DFT results

Calculations on MoFe4Au (F-43m) (+2% biaxial strain in the (001) plane) with PBEsol+DMFT yield a calculated VBM–CBM gap of 0.00 eV.

With SevenNet-0 (machine-learned potential), we obtain for Ga2Al3N3P2 (R3m) a volume per atom of 14.3 Å3/atom.

With r2SCAN+D3(BJ), we obtain for C6H4N2O (P21/c) (at 2 GPa) (remark: doubtful) a hole effective mass (harmonic mean over directions) of 3.434 m0.

Calculations on ZrTe5 (Cmcm) (+1.5% uniaxial strain along [001]) with PET-MAD-S 1.6+D3(BJ) (machine-learned potential) yield a volume per atom of 33.6 Å3/atom.

Calculations on AlS2 (P-1) with rev-vdW-DF2 yield a polycrystalline shear modulus in the Voigt-Reuss-Hill approximation of 14.20 GPa, a Young's modulus (Voigt–Reuss–Hill average) of 35.40 GPa and a Poisson's ratio (Voigt–Reuss–Hill average) of 0.247.

With LDA, we obtain for 2H-niobium disulfide (P63/mmc) (+0.75% biaxial strain in the (0001) plane) a near-Fermi-level density of states (DOS, window half-width ≈ 0.2 eV) of 0.936 states/eV per atom.

Calculations on PbSnS2 (Amm2) (on the lattice of PbSnSe2) with HSE06 (remark: doubtful) yield a hole effective mass (harmonic mean over directions) of 0.311 m0.

Calculations on HfTa2W8 (C2/m) with HSE06 yield a volume per atom of 16.5 Å3/atom.